Within r²SCAN+rVV10, InSe6Y3 (space group Cmc21) is found to have a volume of 27 Å^3/atom. Within r2SCAN, K2MgO2 (space group Ibam) is found to have a volume of 17 Å^3/atom. Within r2SCAN, LiZn3Ga (space group Cmcm) is found to have a volume of 15 Å^3/atom. Within r²SCAN+rVV10, N5Sc4Ta (space group P63/mmc) is found to have a volume of 11 Å^3/atom. LaZn11 (space group I41/amd) was studied in revTPSS, where its volume equals 15 Å^3/atom. Within r2SCAN, Ti2Zn3Al3 (space group Pmmm) is found to have a volume of 15 Å^3/atom. Within r²SCAN+rVV10, Au4Ba3Sb4 (space group Immm) is found to have a volume of 27 Å^3/atom. CsAsBr4 (space group P-1) was studied in r²SCAN+rVV10, where its volume equals 33 Å^3/atom. CPd16 (space group Im-3m) (spin-paired calculation) was studied in r2SCAN, where its volume equals 15 Å^3/atom. BaO8P2Zr (space group P-3m1) was studied in r²SCAN+rVV10, where its volume equals 15 Å^3/atom. AlCuLu (space group Imma) was studied in r2SCAN, where its volume equals 17 Å^3/atom. Within r2SCAN, MoV9 (space group Cmmm) is found to have a volume of 13 Å^3/atom. Al24Ga7N32Sb (space group Cm) was studied in r²SCANh, where its volume equals 11 Å^3/atom. Within r2SCAN, LaNi (space group Cmcm) is found to have a volume of 23 Å^3/atom. Within PBEsol, pyrochlore Ir2La2O7 is found to have a volume of 13 Å^3/atom. Ga4Li3Mn (space group I4/mmm) was studied in r2SCAN, where its volume equals 15 Å^3/atom.